Formula, Space group, System, Method, Remark, Result
bare Ta(110), -, "surface Ta atom (bonded to H and 10 Ta, and to C of the adsorbate; 0.1 Å above the adsorbate-free surface's top heavy atom; one of 2 alike) beside reacted C2H4 (split into C2H2 (on Ta) and 2 × H (on Ta)), coverage 0.81 per nm²", r2SCAN on r2SCAN+rVV10 geometries, other products may be lower, net Bader charge of the tantalum atom in the ground state 0.45 e; Bader charge of Ta with the core hole (hole charge included) -0.26 e
tetragonal iridium oxide (IrO2), P4_2/mnm, "vacancy-mediated Ta diffusion, on Ir's site, paired with a vacancy of Ir", r²SCAN, -, Bader charge of Ta in the lowest-energy configuration 2.95 e; μ(Ta) in the lowest-energy state 0 μB; relaxation volume Ω_rel of the lowest-energy state 1.0 Å3; closest Ta-O contact in the lowest-energy structure 1.83 Å
monoclinic zirconia, P2_1/c, "complex formed by Ta on the Zr site and a Zr vacancy (TaZr–VZr), charge -3, atom: Ta with 7 O at 1.84 to 2.35 Å, part of the defect", r²SCAN, -, net Bader charge on Ta in the ground state 2.88 e
HZO (HfZrO4), Pc, "complex formed by Ta on the Hf site and a Hf vacancy (TaHf–VHf), polar orthorhombic phase, Hf and Zr in alternate (001) planes, charge -1, atom: Ta with 7 O at 1.95 to 2.19 Å, part of the defect", r²SCAN, -, net Bader charge on Ta in the ground state 2.93 e